DFT results

BaAgIn2Ge (Imm2) by HSE => density of electronic states g(E) within roughly 0.2 eV on either side of the Fermi level 0.217 states/eV per atom
NiAg7 (Fm-3m) by DFT-LDA => ΔHf 0.1 eV atom⁻¹
GaB3PAs3 (Cm) by GGA-PBEsol => ΔHf 0.0 eV atom⁻¹
ZnSnO3 (Amm2), using the ZnGeO3 cell parameters by HSE => lowest Γ-point phonon frequency excluding acoustic modes (imaginary reported as negative) -159.6 cm⁻¹
Ta3V (Cmcm) by MACE-MPA-0 (machine-learned potential) => ΔHf 0.0 eV atom⁻¹
SrRuHgH6 (R3m) by HSE => calculated Eg (direct) 3.270 eV, hole effective mass (harmonic mean over directions) 3.544 m_e
Cd4Zn4S5Se3 (P3m1) by GGA-PBEsol => hole effective mass (harmonic mean over directions) 0.316 m_e, Hill-averaged shear modulus GH 21.39 GPa, E_VRH 57.60 GPa, elastic modulus C11 89.86 GPa, elastic modulus C12 47.68 GPa
delafossite CuAlO2 (R-3m) by r²SCAN => unit cell dimension a 2.845 Å, lattice constant c 16.94 Å, D_calc 5.140 g cm⁻³, average nearest-neighbour interatomic distance 1.872 Å, shortest O nearest-neighbour distance 1.861 Å, maximum distance from O to its first-shell neighbors 1.904 Å; vs experiment: a = 2.87, c = 16.98 Å (CsCl2I type), density = 5.104 g/cm³ (rhombohedral, X-ray)